First-principles data

Compound  Symmetry  Case  Method  Remark  Result
RbAuCl4  C2/c, monoclinic  bromine incorporated on the chlorine sublattice (4-fold site), 1/24 substitution  HSE06  -  cell parameter a 12.66 angstrom; lattice constant b 6.037 angstrom; unit cell dimension c 10.36 angstrom; mean nearest-neighbor distance dNN of the dopant site 2.415 angstrom; volume change per atom 0.997 %
TiGeO4  P21/c  (001) surface, 9.8 Å film  AM05  -  electron affinity (EA) 4.63 eV
GaAl4P4As  Cm  -  HSEsol  -  calculated electronic band gap 2.08 eV
MgSnFeF6  C2, monoclinic  (100) surface, 5.3 Å slab  HSE06  -  calculated electronic band gap 4.03 eV
Ga7As3Sb4  Cm  neutral Sb-on-Ga antisite (site 4 of 7), 42-atom cell, from the pure elements  r2SCAN  -  energy of formation 1.87 eV
FeGeOSe  Pca21, orthorhombic  freestanding sheet, 1 ML  rVV10  not the ground state  net magnetic moment μ 1.00 μB/atom
In5Al2P4Sb3  Cm  neutral Sb vacancy (next to 4 In), 42-atom cell, from the pure elements  GAM  doubtful: it includes the strain energy of another functional's geometry  energy of formation 0.74 eV
V4WRu  Cmmm, orthorhombic  (100) surface, 10.5 Å slab  PBEsol  -  surface formation energy 3.17 J/m^2